Compound  System  Functional  Remark  Result
reaction Ru(C6H6)* + O* → Ru(cyclo[CCHCHCHCHCH])* + OH* on Ru(10-11)  -  r2SCAN+rVV10//rev-vdW-DF2  this method puts whole depositions too far uphill  Δ_rE for separately adsorbed species 0.22 eV
[CrCl2(H2O)4]⁺ in aqueous solution  octahedrally coordinated, quartet spin state  B3LYP-D4/C-PCM with no outer waters  -  Cr–Cl bond length 2.306 Å; shortest chromium–water bond length 2.029 Å; Cr–H2O bond length (max) 2.034 Å